1. dissociation of an isolated FeI(CO) molecule into Fe(CO) and I⁻ upon capture of a free electron: B2GP-PLYP-D3(BJ)//ωB97X-D3(BJ) (remark: not checked against measurements; a ground state's spin is unsure) 0 K thermochemical limit for the reaction 0.86 eV
2. dissociative ionization of gaseous RuI(CO) to RuI⁺ + CO + 2e⁻ by electron impact: ωB97M-V//ωB97X-D3(BJ) (remark: not checked against measurements; a ground state's spin is unsure) 0 K thermochemical limit for the reaction 9.56 eV
3. gas-phase dissociative electron attachment e⁻ + SiH(OEt)2 → Si(OEt)2⁻ + H: ωB97M-V//ωB97X-D3(BJ) (remark: not checked against measurements) 0 K thermochemical limit for the reaction 1.87 eV
4. the gas-phase dissociative electron attachment e⁻ + InMe2(OSiH3) → InMe2⁻ + SiH3O: CCSD(T)//ωB97X-D3(BJ) (remark: not checked against measurements) 0 K thermochemical limit for the reaction 3.10 eV